Formula, Symmetry, System, Method, Remark, Result
MoN, "Pnma, No. 62", "P_i migration, at rest P takes a site of N and pushes that atom out, in the fastest direction, along [001]", RPBE + harmonic transition-state theory on rescaled r²SCAN geometries and vibrations, "not checked against measurements; the small cell strains the interstitial, raising its energy; the small cell strains the saddle, raising its energy; one saddle of the network is mostly a move of host atoms, with an assumed prefactor; a lower path may have been missed; most of the impurity would be trapped at vacancies, so a measured diffusivity would be lower; reaching this path from the most stable site may cost more", log₁₀[D(100 °C)/(m² s⁻¹)] -50.2; log₁₀[D(400 °C)/(m² s⁻¹)] -30.7; log₁₀[D(800 °C)/(m² s⁻¹)] -21.8; diffusion activation energy Q (from the slope of the Arrhenius plot at 400 °C) 3.23 eV; common logarithm of the diffusion frequency factor D₀ in m²/s at 400 °C -6.6
IrO2, "P4_2/mnm, No. 136", "P_i migration, in the slowest direction, within the (001) plane", r²SCAN + harmonic transition-state theory, "not checked against measurements; one saddle of the network is mostly a move of host atoms, with an assumed prefactor; most of the impurity would be trapped at vacancies, so a measured diffusivity would be lower; reaching this path from the most stable site may cost more", log₁₀[D(100 °C)/(m² s⁻¹)] -45.7; log₁₀[D(400 °C)/(m² s⁻¹)] -28.0; log₁₀[D(800 °C)/(m² s⁻¹)] -19.8; diffusion activation energy Q (from the slope of the Arrhenius plot at 400 °C) 2.94 eV; common logarithm of the diffusion frequency factor D₀ in m²/s at 400 °C -6.0
WSi2, "I4/mmm, No. 139", "He_i migration, in the fastest direction, within the (001) plane", PBEsol + harmonic transition-state theory on rescaled r²SCAN geometries and vibrations, "not checked against measurements; most of the impurity would be trapped at vacancies, so a measured diffusivity would be lower", log₁₀[D(100 °C)/(m² s⁻¹)] -14.8; log₁₀[D(400 °C)/(m² s⁻¹)] -10.8; log₁₀[D(800 °C)/(m² s⁻¹)] -9.0; diffusion activation energy Q (from the slope of the Arrhenius plot at 400 °C) 0.67 eV; common logarithm of the diffusion frequency factor D₀ in m²/s at 400 °C -5.8
RuSi, "Pm-3m, No. 221", He_i migration, RPBE + harmonic transition-state theory on rescaled r²SCAN geometries and vibrations, "not checked against measurements; the barrier differs much at the rougher settings that chose the path; most of the impurity would be trapped at vacancies, so a measured diffusivity would be lower", log₁₀[D(100 °C)/(m² s⁻¹)] -11.8; log₁₀[D(400 °C)/(m² s⁻¹)] -9.4; log₁₀[D(800 °C)/(m² s⁻¹)] -8.3; diffusion activation energy Q (from the slope of the Arrhenius plot at 400 °C) 0.40 eV; common logarithm of the diffusion frequency factor D₀ in m²/s at 400 °C -6.4
NbB2, "P6/mmm, No. 191", "H_i migration, no tunneling, in the slowest direction, along [001]", r²SCAN + harmonic transition-state theory, "not checked against measurements; the real crystal is probably full of vacancies, unlike this ideal one; most of the impurity would be trapped at vacancies, so a measured diffusivity would be lower", log₁₀[D(100 °C)/(m² s⁻¹)] -22.0; log₁₀[D(400 °C)/(m² s⁻¹)] -14.8; log₁₀[D(800 °C)/(m² s⁻¹)] -11.4; diffusion activation energy Q (from the slope of the Arrhenius plot at 400 °C) 1.20 eV; common logarithm of the diffusion frequency factor D₀ in m²/s at 400 °C -5.8
VSi2, P6222, "P migration by the interstitial mechanism, on the way P takes a site of Si and pushes that atom out, in the slowest direction, within the (001) plane", r²SCAN + harmonic transition-state theory, "not checked against measurements; one saddle of the network is mostly a move of host atoms, with an assumed prefactor; a lower path may have been missed; most of the impurity would be trapped at vacancies, so a measured diffusivity would be lower", log₁₀[D(100 °C)/(m² s⁻¹)] -25.9; log₁₀[D(400 °C)/(m² s⁻¹)] -17.1; log₁₀[D(800 °C)/(m² s⁻¹)] -13.0; diffusion activation energy Q (from the slope of the Arrhenius plot at 400 °C) 1.46 eV; common logarithm of the diffusion frequency factor D₀ in m²/s at 400 °C -6.1
IrAl, "Pm-3m, No. 221", I_i migration, r²SCAN+rVV10 + harmonic transition-state theory on rescaled r²SCAN geometries and vibrations, "not checked against measurements; the real crystal is probably full of vacancies, unlike this ideal one; the small cell strains the interstitial, raising its energy; the small cell strains the saddle, raising its energy; most of the impurity would be trapped at vacancies, so a measured diffusivity would be lower", log₁₀[D(100 °C)/(m² s⁻¹)] -23.9; log₁₀[D(400 °C)/(m² s⁻¹)] -16.3; log₁₀[D(800 °C)/(m² s⁻¹)] -12.8; diffusion activation energy Q (from the slope of the Arrhenius plot at 400 °C) 1.26 eV; common logarithm of the diffusion frequency factor D₀ in m²/s at 400 °C -6.9
Ti5Si3, "P6_3/mcm, No. 193", "C_i migration, in the fastest direction, along [001]", r²SCAN+rVV10 + harmonic transition-state theory on rescaled r²SCAN geometries and vibrations, not checked against measurements; a lower path may have been missed, log₁₀[D(100 °C)/(m² s⁻¹)] -54.3; log₁₀[D(400 °C)/(m² s⁻¹)] -32.8; log₁₀[D(800 °C)/(m² s⁻¹)] -22.9; diffusion activation energy Q (from the slope of the Arrhenius plot at 400 °C) 3.56 eV; common logarithm of the diffusion frequency factor D₀ in m²/s at 400 °C -6.1
Ir, "Fm-3m, No. 225", Ar_i migration, PBEsol + harmonic transition-state theory on rescaled r²SCAN geometries and vibrations, "not checked against measurements; the small cell strains the interstitial, raising its energy; the small cell strains the saddle, raising its energy; most of the impurity would be trapped at vacancies, so a measured diffusivity would be lower", log₁₀[D(100 °C)/(m² s⁻¹)] -19.4; log₁₀[D(400 °C)/(m² s⁻¹)] -13.5; log₁₀[D(800 °C)/(m² s⁻¹)] -10.7; diffusion activation energy Q (from the slope of the Arrhenius plot at 400 °C) 0.99 eV; common logarithm of the diffusion frequency factor D₀ in m²/s at 400 °C -6.1
Ni2Si, "Pnma, No. 62", "P_i migration, at rest P takes a site of Si and pushes that atom out, in the slowest direction, along [100]", r²SCAN+rVV10 + harmonic transition-state theory on rescaled r²SCAN geometries and vibrations, "not checked against measurements; the lowest interstitial has a host atom off its site, which may take a high barrier to reach; in the undisturbed crystal it would dissolve less, bind to vacancies more strongly and perhaps move faster; the small cell strains the saddle, raising its energy; most of the impurity would be trapped at vacancies, so a measured diffusivity would be lower; reaching this path from the most stable site may cost more", log₁₀[D(100 °C)/(m² s⁻¹)] -20.8; log₁₀[D(400 °C)/(m² s⁻¹)] -14.5; log₁₀[D(800 °C)/(m² s⁻¹)] -11.6; diffusion activation energy Q (from the slope of the Arrhenius plot at 400 °C) 1.04 eV; common logarithm of the diffusion frequency factor D₀ in m²/s at 400 °C -6.7
an extra He atom in amorphous MoN, -, "mean over cells, no tunneling", RPBE + harmonic transition-state theory on rescaled r²SCAN geometries and vibrations, not checked against measurements; an unconverged hop may be higher; the chain of hops may not join up in DFT; a lower path may have been missed; for H in metallic glasses such barriers are mostly above the measured ones; a learned potential made the glass; may be off by several orders of magnitude, diffusion coefficient at 25 °C as log₁₀(D/(m²/s)) -54.7; diffusion coefficient at 100 °C as log₁₀(D/(m²/s)) -45.0; diffusion coefficient at 400 °C as log₁₀(D/(m²/s)) -27.9
Nb4N3, "I4/mmm, No. 139", "F_i migration, at rest F takes a site of N and pushes that atom out, in the fastest direction, nearly isotropic", PBEsol + harmonic transition-state theory on rescaled r²SCAN geometries and vibrations, "not checked against measurements; the lowest interstitial has a host atom off its site, which may take a high barrier to reach; most of the impurity would be trapped at vacancies, so a measured diffusivity would be lower", log₁₀[D(100 °C)/(m² s⁻¹)] -50.5; log₁₀[D(400 °C)/(m² s⁻¹)] -31.0; log₁₀[D(800 °C)/(m² s⁻¹)] -22.0; diffusion activation energy Q (from the slope of the Arrhenius plot at 400 °C) 3.23 eV; common logarithm of the diffusion frequency factor D₀ in m²/s at 400 °C -6.8
RhAl, "Pm-3m, No. 221", Br_i migration, r²SCAN + harmonic transition-state theory, "not checked against measurements; the small cell strains the interstitial, raising its energy; the small cell strains the saddle, raising its energy; most of the impurity would be trapped at vacancies, so a measured diffusivity would be lower", log₁₀[D(100 °C)/(m² s⁻¹)] -16.6; log₁₀[D(400 °C)/(m² s⁻¹)] -12.4; log₁₀[D(800 °C)/(m² s⁻¹)] -10.5; diffusion activation energy Q (from the slope of the Arrhenius plot at 400 °C) 0.70 eV; common logarithm of the diffusion frequency factor D₀ in m²/s at 400 °C -7.2
NbSi2, "P6_222, No. 180", "H_i migration, no tunneling, in the fastest direction, along [001]", RPBE + harmonic transition-state theory on rescaled r²SCAN geometries and vibrations, not checked against measurements, log₁₀[D(100 °C)/(m² s⁻¹)] -12.3; log₁₀[D(400 °C)/(m² s⁻¹)] -9.4; log₁₀[D(800 °C)/(m² s⁻¹)] -7.9; diffusion activation energy Q (from the slope of the Arrhenius plot at 400 °C) 0.51 eV; common logarithm of the diffusion frequency factor D₀ in m²/s at 400 °C -5.6
single F atom inserted into amorphous TiN, -, "mean over cells, no tunneling", RPBE + harmonic transition-state theory on rescaled r²SCAN geometries and vibrations, "not checked against measurements; the glass itself settled at a site, which makes this unsure; a most stable site has a host atom moved to another place, and a lower one may have been missed; a cell of the glass isn't fully settled; the settled glass's own saddles weren't calculated, which makes the barrier unsure; for H in metallic glasses such barriers are mostly above the measured ones; a learned potential made the glass; may be off by several orders of magnitude", diffusion coefficient at 25 °C as log₁₀(D/(m²/s)) -62.7; diffusion coefficient at 100 °C as log₁₀(D/(m²/s)) -51.5; diffusion coefficient at 400 °C as log₁₀(D/(m²/s)) -31.6
MoP, "P-6m2, No. 187", "C_i migration, in the slowest direction, along [001]", RPBE + harmonic transition-state theory on rescaled r²SCAN geometries and vibrations, "not checked against measurements; most of the impurity would be trapped at vacancies, so a measured diffusivity would be lower", log₁₀[D(100 °C)/(m² s⁻¹)] -29.4; log₁₀[D(400 °C)/(m² s⁻¹)] -18.8; log₁₀[D(800 °C)/(m² s⁻¹)] -14.0; diffusion activation energy Q (from the slope of the Arrhenius plot at 400 °C) 1.74 eV; common logarithm of the diffusion frequency factor D₀ in m²/s at 400 °C -5.8